{"compound": "Bi₂HgAgAs₂", "space_group": "Pm", "method": "PET-OMat-S (machine-learned potential)", "E_form [eV/atom]": 0.1}
{"compound": "ordered Zn₀.₅Cd₀.₅Ge₀.₅Si₀.₅As₂", "space_group": "I-4", "method": "r²SCAN", "E_form [eV/atom]": -0.2}
{"compound": "3R-CuYO₂", "system": "+0.8% equibiaxial strain in (0001)", "method": "GGA-PBEsol", "volume per atom [Å^3/atom]": 15}
{"compound": "In4PSb3", "space_group": "Amm2", "method": "r²SCAN", "ρ_calc [g/cm^3]": 5.428, "average nearest-neighbor distance ⟨dNN⟩ [Å]": 2.706, "a-axis length [Å]": 4.519, "b-axis lattice constant [Å]": 9.051, "c [Å]": 12.80, "average nearest-neighbor distance at the 4-coordinate In site [Å]": 2.772}
{"compound": "YCsTe₂", "space_group": "R3m", "method": "GGA-PBEsol", "G_VRH [GPa]": 16.26, "polycrystalline Young's modulus (Hill) [GPa]": 41.14, "C11 [GPa]": 47.08, "C12 [GPa]": 18.45, "C13 [GPa]": 18.37}
{"compound": "HfCu₂BaS₄", "space_group": "I222", "system": "uniaxial [100] strain of +1.2%", "method": "r²SCAN", "strain-induced change in total energy [meV per atom]": 0.716, "uniaxial stress σ (positive in tension) [GPa]": 0.797}
{"compound": "InAl3N4", "space_group": "P3m1", "system": "+3% uniaxial strain along [0001], other dimensions held", "method": "GGA-PBEsol", "theoretical smallest valence-to-conduction band gap at the same k-point [eV]": 1.104}
{"compound": "Al3InS6", "space_group": "Cm", "system": "+3% biaxial strain in the (001) plane, other dimensions held", "method": "r²SCAN", "strain-induced change in total energy [meV per atom]": 11.46, "mean in-plane normal stress in the tension-positive convention [GPa]": 2.257}